DFT results

When an O atom (in a molecule with no bond to the surface; bonded to C and Si; accepting an H bond from O; one of 3 alike) of intact adsorbed SiPh(OMe)3 on silanol-terminated SiO₂ (α-cristobalite, (101) face) with 4.9 single ≡Si–OH sites per nm² (coverage 0.61 per nm²) is calculated with PBEsol ΔSCF on r2SCAN+rVV10 geometries (remark: its lab check passed, but had no case like this), the O 1s core-level binding energy (CLBE, from the surface's pre-adsorption vacuum level, aligned to one measured peak) is 538.65 eV and the XPS chemical shift of O 1s from the substrate component is 0.71 eV.

When a surface O atom (bonded to Zn and Ga, and to Al of the adsorbate; 0.6 Å below the adsorbate-free surface's top heavy atom) beside the adsorbed product of the step O-AlMe(OiPr)* + H2O → O-Al(OH)(OiPr)* + CH4 (earlier: AlMe2(OiPr) monomer binds at O-H and loses Me as CH4) on amorphous InGaZnO₄ surface at a coverage of 6.9 OH per nm² (coverage 0.86 per nm²) is calculated with PBEsol ΔSCF on r2SCAN+rVV10 geometries (remark: its lab check passed, but had no case like this; one small patch, and a learned potential made the glass; the surface is metastable, as it has a lower form; the product may have lower forms), the O 1s core-level binding energy (CLBE, from the surface's pre-adsorption vacuum level, aligned to one measured peak) is 535.23 eV and the XPS chemical shift of O 1s from the substrate component is 0.59 eV.

When a surface O atom (bonded to Al, and to Mo of the adsorbate; 0.7 Å above the adsorbate-free surface's top heavy atom) beside intact adsorbed MoF6 on bare (0001) surface of α-Al₂O₃ (coverage 0.73 per nm²) is calculated with r2SCAN ΔSCF on r2SCAN+rVV10 geometries (remark: its lab check passed, but had no case like this; partly dissociated, with a bond stretched by over 18%; at best metastable, as a reacted form is lower; a bond of the surface opens; less sure, as electrons probably drifted into a level that the hole pulls down), the O 1s core-level binding energy (CLBE, from the surface's pre-adsorption vacuum level, aligned to one measured peak) is 537.06 eV, the XPS chemical shift of O 1s from the substrate component is 1.72 eV and the relaxation contribution to the O 1s chemical shift with respect to the substrate peak is -0.87 eV.

When an O atom (bonded to C and Si, and to Hf of the surface) of intact adsorbed (3-aminopropyl)triethoxysilane on hydroxylated monoclinic HfO₂ (1̄11) facet with 2.3 terminal OH and 2.3 μ-OH groups per nm² (coverage 0.76 per nm²) is calculated with PBEsol ΔSCF on r2SCAN+rVV10 geometries (remark: its lab check passed, but had no case like this; partly dissociated, with a bond stretched by over 18%; a bond of the surface opens), the O 1s core-level binding energy (CLBE, from the surface's pre-adsorption vacuum level, aligned to one measured peak) is 536.48 eV and the XPS chemical shift of O 1s from the substrate component is 1.13 eV.

When a surface O atom (bonded to Zn, and to Hf of the adsorbate; 0.6 Å above the adsorbate-free surface's top heavy atom) beside the adsorbed product of the step O-H* + HfCl4 → O-HfCl3* + HCl on hydroxylated wurtzite ZnO(0001), with 5.6 bridging OH per nm² (coverage 0.92 per nm²) is calculated with HSE06 ΔSCF on r2SCAN+rVV10 geometries (remark: its lab check passed, but had no case like this; the slab has an unscreened polarization field; the slab's own field lowers the top's lines by roughly 0.2 eV against the substrate's; the product may have lower forms), the O 1s core-level binding energy (CLBE, from the surface's pre-adsorption vacuum level, aligned to one measured peak) is 532.40 eV and the XPS chemical shift of O 1s from the substrate component is -0.71 eV.

We ran r2SCAN ΔSCF on r2SCAN+rVV10 geometries on an O atom (in C6H15O3Si; bonded to C and Si; one of 3 alike) of the adsorbed product of the step Si-H* + Si(OEt)4 → Si-Si(OEt)3* + EtOH on dimerized Si(100) (2×1) with a monolayer of H, one on each dimer atom (coverage 0.85 per nm²) (remark: its lab check passed, but had no case like this; the product may have lower forms) and found that its O 1s core-level binding energy (CLBE, from the surface's pre-adsorption vacuum level, aligned to one measured peak) is 536.58 eV.

When an O atom (bonded to 2 Hf at 1.88 to 2.03 Å with an angle of 114°; 3.6 Å into the amorphous HfO2 from the electrode's outer plane) in a stack of a-HfO₂ with W(110) top and bottom electrodes is calculated with PBEsol ΔSCF on r2SCAN geometries (remark: atoms' shifts narrowly missed their lab check; one small model of the interface; the stack has a lower, rebuilt form; the oxide's binding energies are probably too high), the O 1s BE (vs. EF, calibrated to one measured line) is 530.59 eV.